{"formula": "amorphous In-Ga-Zn-O (In:Ga:Zn = 1:1:4)", "case": "metal with a share of the trapped electrons at interstitial H (charge -1; with two electrons trapped on metals)", "xc": "LAK ΔSCF on r2SCAN geometries", "remark": "not checked against measurements; a learned potential made the glass; without the cell's charged background, about 0.2 eV higher per unit of positive charge; most sites may ionize in a larger cell; most sites include a lasting rearrangement of the glass; most sites are probably less stable than at charge +1", "average Zn 2p chemical shift at 15 zinc sites from the mean zinc binding energy in the defect-free film [eV]": -0.09, "ΔEB(Zn 2p) relative to the Zn average in the defect-free film (minimum of 15 Zn sites) [eV]": -0.72, "highest Zn 2p core-level shift among 15 Zn sites, relative to the mean Zn 2p binding energy of the defect-free film [eV]": 0.30}
{"formula": "amorphous Ga-Zn oxide (Ga:Zn = 5:1)", "case": "Zn atom (neighbours O at 1.95, 1.97, 1.98 and 2.00 Å; nearest metal Ga at 3.16 Å), defect-free, quenched sample 8", "xc": "HSE06 ΔSCF on r2SCAN geometries", "remark": "not checked against measurements; a learned potential made the glass", "core-electron binding energy shift ΔCEBE of Zn 2p from the Zn mean in the defect-free film [eV]": -0.04}
{"formula": "amorphous In-Ga-Zn-O (In:Ga:Zn = 4:1:1)", "case": "metal atom (of those within 4 Å) whose 1s level changes most at an O vacancy (charge +2)", "xc": "r2SCAN ΔSCF", "remark": "not checked against measurements; a learned potential made the glass; without the cell's charged background, about 0.2 eV higher per unit of positive charge; some sites include a lasting rearrangement of the glass", "average Zn 2p chemical shift at 7 zinc sites from the mean zinc binding energy in the defect-free film [eV]": 0.23, "ΔEB(Zn 2p) relative to the Zn average in the defect-free film (minimum of 7 Zn sites) [eV]": -0.08, "highest Zn 2p core-level shift among 7 Zn sites, relative to the mean Zn 2p binding energy of the defect-free film [eV]": 0.59}
{"formula": "Ga-Zn-O in the amorphous phase (Ga:Zn at. ratio 1:2)", "case": "Zn atom (with a share of the trapped electrons; neighbours O at 2.01, 2.02, 2.10 and 2.45 Å; nearest metal Zn at 2.61 Å; 1.61 Å from the defect) at an O vacancy (charge 0; the missing O was bonded to 4 Zn; nearest metals Zn at 1.5 Å, Zn at 1.6 Å, Zn at 1.9 Å, Zn at 2.2 Å and Zn at 3.1 Å)", "xc": "r2SCAN ΔSCF", "remark": "not checked against measurements; a learned potential made the glass", "core-electron binding energy shift ΔCEBE of Zn 2p from the Zn mean in the defect-free film [eV]": 0.30}
{"formula": "amorphous InGaZnO4", "case": "Zn atom (neighbours O at 1.93, 1.96, 1.99 and 2.04 Å; nearest metal Ga at 2.97 Å; 2.04 Å from the defect) at an O vacancy (charge +2; the missing O was bonded to 1 In and 2 Zn; nearest metals Zn at 2.0 Å, In at 2.2 Å, Zn at 2.4 Å, Ga at 2.7 Å and Ga at 2.7 Å)", "xc": "LAK ΔSCF on r2SCAN geometries", "remark": "not checked against measurements; a learned potential made the glass; without the cell's charged background, about 0.2 eV higher per unit of positive charge", "core-electron binding energy shift ΔCEBE of Zn 2p from the Zn mean in the defect-free film [eV]": 0.06}
{"formula": "a-HfO2-coated a-In3GaZn2O8", "case": "Zn atom (bonded to 3 O at 1.97 to 2.15 Å and 1 Ga at 2.48 Å; 1.6 Å from the defect's centre; 1.3 Å into the amorphous In3GaZn2O8 from the interface) at an O vacancy (charge 0; 0.5 Å into the amorphous In3GaZn2O8 from the interface) in a stack", "xc": "HSE06 ΔSCF", "remark": "atoms' shifts narrowly missed their lab check; one small model of the interface", "Zn 2p binding energy shift relative to the average inside the defect-free amorphous In3GaZn2O8 [eV]": -0.01}
{"formula": "amorphous In-Ga-Zn-O (In:Ga:Zn = 1:4:1)", "case": "Zn atom (with a share of the trapped electrons; neighbours O at 1.90, 1.96 and 2.10 Å; nearest metal In at 2.61 Å; 3.37 Å from the defect) at interstitial H (charge -1; as a hydroxyl; nearest metals Ga at 2.2 Å, Ga at 2.7 Å, Ga at 2.7 Å, Ga at 2.8 Å and In at 3.0 Å)", "xc": "HSE06 ΔSCF on r2SCAN geometries", "remark": "not checked against measurements; a learned potential made the glass; metals trap two of the electrons, and in HSE06 such forms are almost never as stable as charge +1; includes a lasting rearrangement of the glass; without the cell's charged background, about 0.2 eV higher per unit of positive charge", "core-electron binding energy shift ΔCEBE of Zn 2p from the Zn mean in the defect-free film [eV]": -0.44}
{"formula": "Ga-Zn-O in the amorphous phase (Ga:Zn at. ratio 1:1)", "case": "Zn atom (with a share of the trapped electrons; neighbours O at 1.96, 2.01 and 2.13 Å; nearest metal Zn at 2.41 Å; 2.05 Å from the defect) at an O vacancy with one H 2.2 Å away (charge -1; as H on metal; the missing O was bonded to 1 Ga and 3 Zn; the metals nearest to the vacant site are Zn at 1.5 Å, Zn at 1.9 Å, Zn at 2.1 Å, Ga at 2.3 Å and Ga at 3.4 Å)", "xc": "HSE06 ΔSCF on r2SCAN geometries", "remark": "not checked against measurements; a learned potential made the glass; the structure isn't a minimum in HSE06; metals trap two of the electrons; without the cell's charged background, about 0.2 eV higher per unit of positive charge", "core-electron binding energy shift ΔCEBE of Zn 2p from the Zn mean in the defect-free film [eV]": -0.23}